compound, space group, theory, minimum site-exchange energy of two unlike atoms [eV]
LiBaSb, P63/mmc, r2SCAN+rVV10, 2.68
Rb6Na4Tl12Pb, Im-3, r2SCAN+rVV10, -0.22